Within r2SCAN, cubic Ba2B12H12 (Fm-3, #202) is found to have an interband contribution to ε2 at 0.5 eV of 15, an interband contribution to ε2 at 0.75 eV of 8.4, an interband contribution to ε2 at 1 eV of 7.4, an interband contribution to ε2 at 1.25 eV of 10, an interband contribution to ε2 at 1.5 eV of 3.8 and an interband contribution to ε2 at 2 eV of 1.4.
Within r2SCAN, orthorhombic ScZr2Ni3Al3 (Amm2, #38) is found to have an interband contribution to ε2 at 3 eV of 17 and an interband contribution to ε2 at 5 eV of 8.3.
cubic CoIrZnAl (F-43m, #216) was studied in r2SCAN, where its interband contribution to ε2 at 0.5 eV equals 25, its interband contribution to ε2 at 0.75 eV equals 29, its interband contribution to ε2 at 1 eV equals 29, its interband contribution to ε2 at 1.25 eV equals 30, its interband contribution to ε2 at 1.5 eV equals 36 and its interband contribution to ε2 at 2 eV equals 24.
cubic MgZrAuZn (F-43m, #216) was studied in r2SCAN, where its interband contribution to ε2 at 0.5 eV equals 3.7, its interband contribution to ε2 at 0.75 eV equals 14, its interband contribution to ε2 at 1 eV equals 29, its interband contribution to ε2 at 1.25 eV equals 35, its interband contribution to ε2 at 1.5 eV equals 24 and its interband contribution to ε2 at 2 eV equals 15.
MoAs2 (C2/m) was studied in r2SCAN, where its interband contribution to ε2 at 3 eV equals 20 and its interband contribution to ε2 at 5 eV equals 19.
rhombohedral LaMg2Ag2In2 (R-3m, #166) was studied in r2SCAN, where its interband contribution to ε2 at 3 eV equals 14 and its interband contribution to ε2 at 5 eV equals 4.3.
Within r2SCAN, monoclinic Mo2AsS2 (P21/m, #11) is found to have an interband contribution to ε2 at 0.5 eV of 28, an interband contribution to ε2 at 0.75 eV of 16, an interband contribution to ε2 at 1 eV of 10, an interband contribution to ε2 at 1.25 eV of 11, an interband contribution to ε2 at 1.5 eV of 12 and an interband contribution to ε2 at 2 eV of 10.
tetragonal La2ZnAl (P4/mmm, #123) was studied in r2SCAN, where its interband contribution to ε2 at 0.5 eV equals 33, its interband contribution to ε2 at 0.75 eV equals 23, its interband contribution to ε2 at 1 eV equals 32, its interband contribution to ε2 at 1.25 eV equals 43, its interband contribution to ε2 at 1.5 eV equals 34 and its interband contribution to ε2 at 2 eV equals 22.
Within r2SCAN, hexagonal LiHoGe (P-62m, #189) is found to have an interband contribution to ε2 at 3 eV of 16 and an interband contribution to ε2 at 5 eV of 6.5.
Within r2SCAN, orthorhombic Pd4Sb (Cmmm, #65) is found to have an interband contribution to ε2 at 3 eV of 10 and an interband contribution to ε2 at 5 eV of 5.1.
Within r2SCAN+rVV10, orthorhombic BeZrTe (Cmmm, #65) is found to have an interband contribution to ε2 at 0.5 eV of 2.9, an interband contribution to ε2 at 0.75 eV of 6.2, an interband contribution to ε2 at 1 eV of 13, an interband contribution to ε2 at 1.25 eV of 9.9, an interband contribution to ε2 at 1.5 eV of 7.4 and an interband contribution to ε2 at 2 eV of 10.
YIrPO (P4/nmm) was studied in r2SCAN, where its interband contribution to ε2 at 3 eV equals 9.0 and its interband contribution to ε2 at 5 eV equals 5.5.
tetragonal Ca2Pt4Zn3Al (P-4m2, #115) was studied in r2SCAN, where its interband contribution to ε2 at 3 eV equals 8.3 and its interband contribution to ε2 at 5 eV equals 4.6.
cubic Tb4IrIn (F-43m, #216) was studied in r2SCAN, where its interband contribution to ε2 at 3 eV equals 14 and its interband contribution to ε2 at 5 eV equals 7.9.
Within r2SCAN, orthorhombic Ca2LaRh (Pnma, #62) is found to have an interband contribution to ε2 at 3 eV of 8.2 and an interband contribution to ε2 at 5 eV of 4.6.
trigonal Hf2CoCuGe2 (P3m1, #156) was studied in r2SCAN, where its interband contribution to ε2 at 0.5 eV equals 0.29, its interband contribution to ε2 at 0.75 eV equals 5.9, its interband contribution to ε2 at 1 eV equals 31, its interband contribution to ε2 at 1.25 eV equals 24, its interband contribution to ε2 at 1.5 eV equals 21 and its interband contribution to ε2 at 2 eV equals 23.
tetragonal CaTaIr2 (P4/mmm, #123) was studied in r2SCAN, where its interband contribution to ε2 at 3 eV equals 16 and its interband contribution to ε2 at 5 eV equals 13.
Within r2SCAN, monoclinic Pd2InGa (P21, #4) is found to have an interband contribution to ε2 at 0.5 eV of 55, an interband contribution to ε2 at 0.75 eV of 36, an interband contribution to ε2 at 1 eV of 22, an interband contribution to ε2 at 1.25 eV of 22, an interband contribution to ε2 at 1.5 eV of 24 and an interband contribution to ε2 at 2 eV of 27.
Within r2SCAN, orthorhombic Y2Cu5Zn5 (Pmmm, #47) is found to have an interband contribution to ε2 at 0.5 eV of 110, an interband contribution to ε2 at 0.75 eV of 59, an interband contribution to ε2 at 1 eV of 33, an interband contribution to ε2 at 1.25 eV of 24, an interband contribution to ε2 at 1.5 eV of 14 and an interband contribution to ε2 at 2 eV of 7.7.
Sc2Ru5AlSi2 (P4/mbm) was studied in r2SCAN, where its interband contribution to ε2 at 3 eV equals 17 and its interband contribution to ε2 at 5 eV equals 9.3.
Within r2SCAN, Sr2MgIr4Ge3 (P-4m2) is found to have an interband contribution to ε2 at 0.5 eV of 50, an interband contribution to ε2 at 0.75 eV of 36, an interband contribution to ε2 at 1 eV of 29, an interband contribution to ε2 at 1.25 eV of 25, an interband contribution to ε2 at 1.5 eV of 21 and an interband contribution to ε2 at 2 eV of 18.
Within r2SCAN, orthorhombic La7Co2Sn3 (Cmmm, #65) is found to have an interband contribution to ε2 at 3 eV of 15 and an interband contribution to ε2 at 5 eV of 7.8.
Within r2SCAN, monoclinic TiPd8Sb2 (C2/m, #12) is found to have an interband contribution to ε2 at 3 eV of 16 and an interband contribution to ε2 at 5 eV of 6.7.
cubic V6PtAu (Pm-3, #200) was studied in r2SCAN, where its interband contribution to ε2 at 0.5 eV equals 92, its interband contribution to ε2 at 0.75 eV equals 61, its interband contribution to ε2 at 1 eV equals 51, its interband contribution to ε2 at 1.25 eV equals 47, its interband contribution to ε2 at 1.5 eV equals 48 and its interband contribution to ε2 at 2 eV equals 35.
Within r2SCAN+rVV10, monoclinic La2ScZrSb4 (P2/m, #10) is found to have an interband contribution to ε2 at 3 eV of 12 and an interband contribution to ε2 at 5 eV of 8.4.
hexagonal Ni3Si (P63/mmc, #194) was studied in r2SCAN, where its interband contribution to ε2 at 0.5 eV equals 65, its interband contribution to ε2 at 0.75 eV equals 44, its interband contribution to ε2 at 1 eV equals 27, its interband contribution to ε2 at 1.25 eV equals 32, its interband contribution to ε2 at 1.5 eV equals 35 and its interband contribution to ε2 at 2 eV equals 19.
rhombohedral ScZr3Ru4 (R-3m, #166) was studied in r2SCAN, where its interband contribution to ε2 at 3 eV equals 20 and its interband contribution to ε2 at 5 eV equals 13.
hexagonal ScNi2Ge (P63/mmc, #194) was studied in r2SCAN, where its interband contribution to ε2 at 0.5 eV equals 29, its interband contribution to ε2 at 0.75 eV equals 27, its interband contribution to ε2 at 1 eV equals 33, its interband contribution to ε2 at 1.25 eV equals 24, its interband contribution to ε2 at 1.5 eV equals 19 and its interband contribution to ε2 at 2 eV equals 11.
Co2PtS4 (Fd-3m) was studied in r2SCAN, where its interband contribution to ε2 at 3 eV equals 10 and its interband contribution to ε2 at 5 eV equals 4.6.
tetragonal ScZrAl (P4/nmm, #129) was studied in r2SCAN, where its interband contribution to ε2 at 0.5 eV equals 75, its interband contribution to ε2 at 0.75 eV equals 49, its interband contribution to ε2 at 1 eV equals 38, its interband contribution to ε2 at 1.25 eV equals 31, its interband contribution to ε2 at 1.5 eV equals 24 and its interband contribution to ε2 at 2 eV equals 19.
Within r2SCAN, L12 NpGa3 is found to have an interband contribution to ε2 at 0.5 eV of 82, an interband contribution to ε2 at 0.75 eV of 51, an interband contribution to ε2 at 1 eV of 35, an interband contribution to ε2 at 1.25 eV of 35, an interband contribution to ε2 at 1.5 eV of 31 and an interband contribution to ε2 at 2 eV of 36.
Within r2SCAN, Ni6ZnAl (P4/mmm) is found to have an interband contribution to ε2 at 0.5 eV of 34, an interband contribution to ε2 at 0.75 eV of 58, an interband contribution to ε2 at 1 eV of 61, an interband contribution to ε2 at 1.25 eV of 46, an interband contribution to ε2 at 1.5 eV of 34 and an interband contribution to ε2 at 2 eV of 21.